First-principles data

| compound | case | method | remark | result |
|---|---|---|---|---|
| transition state of the gas-phase reaction Hf(N(CH3)2)3Cp + HOSiH2OSiH2OH → Hf(OSiH2OSiH2OH)(N(CH3)2)2Cp + HN(CH3)2 | singlet path; path: direct proton transfer from the second OH; second reactant: a molecular model of a pair of neighbouring silanols; surface modeled: silica | ωB97X-D3(BJ) | - | imaginary frequency magnitude 45 cm^-1; Hf–O bond length (additional bond between the reactants) 3.01 angstrom; Mayer bond order of the additional Hf–O bond between the two reactants 0.23; Hirshfeld charge of the first reactant fragment 0.22 e |
| transition state of the gas-phase addition Mo((CH3)3CN)2Cl2 + SiH4 → MoH(SiH3NC(CH3)3)((CH3)3CN)Cl2 | via the spin-singlet route | ωB97X-D3(BJ) | - | imaginary frequency magnitude 244 cm^-1; Mo–Si bond length (additional bond between the reactants) 2.82 angstrom; Mayer bond order of the additional Mo–Si bond between the two reactants 0.22; Hirshfeld charge of the first reactant fragment 0.12 e |
| transition state of the gas-phase reaction CoCp2 + Si(OCH3)(OSiH3)3 → Co(CH3O)Cp + Si(OSiH3)3(cyclo[CHCHCHCHCH]) | doublet path, step 1 of 2; second reactant: a molecular model of a methoxy group; surface modeled: silica | ωB97X-D3(BJ) | another of the model's groups binds in the highest saddle, which may lie too low; spin-contaminated | imaginary frequency magnitude 37 cm^-1; Hirshfeld charge of the first reactant fragment 0.26 e; total spin population on the atoms of the first reactant 0.98 |
| transition state of the gas-phase protolysis Pt(CH3)2(cod) + (CH3)3CNH2 → Pt((CH3)3CNH)(CH3)(cod) + CH4 | singlet path; cod: 1,5-cyclooctadiene | ωB97X-D3(BJ) | - | imaginary frequency magnitude 1612 cm^-1; Pt–H bond length (additional bond between the reactants) 2.06 angstrom; Mayer bond order of the additional Pt–H bond between the two reactants 0.14; Hirshfeld charge of the first reactant fragment 0.09 e |